compound  system  method  remark  overall reaction energy per atom removed [eV]
HfF4(100)  reaction Hf* + 4 F* + 2 Sn(acac)2(g) → Hf vacancy + HfF2(acac)2(g) + 2 SnF(acac)(g) at a top Hf atom (originally bonded to 6 F), 1.52 nm² cell  r²SCAN+rVV10  this method missed its lab check on which materials etch  2.61
amorphous HfO2 with 6.7 F/nm²  reaction Hf* + 4 F* + HCOOH(g) → Hf vacancy + HfF3(HCOO)(g) + HF(g) at a top Hf atom (originally bonded to 5 F and 1 O), 1.19 nm² cell  HSE06-D3(BJ)//r²SCAN+rVV10  r2SCAN+rVV10 missed its lab check on which materials etch; one patch of a glass that a learned potential made; the surface is metastable, as it has a lower form  4.18
glassy AlF3  reaction Al* + 3 F* + C2H6(g) → Al vacancy + AlF2(C2H5)(g) + HF(g) at a top Al atom (originally bonded to 5 F), 1.39 nm² cell  RPBE//r²SCAN+rVV10  r2SCAN+rVV10 missed its lab check on which materials etch; one site of one small amorphous model  4.17
F-terminated α-Al2O3(0001) (10.2 F/nm²)  reaction Al* + 3 F* + H(Me2amd)(g) → Al vacancy + AlF2(Me2amd)(g) + HF(g) (Me2amd = N,N'-dimethylacetamidinate) at a top Al atom (originally bonded to 3 F and 3 O), in a rebuilt form of the surface, 1.37 nm² cell  RPBE//r²SCAN+rVV10  r2SCAN+rVV10 missed its lab check on which materials etch; the starting site has a lower form; the surface has many rebuilt forms, and lower ones may exist  2.59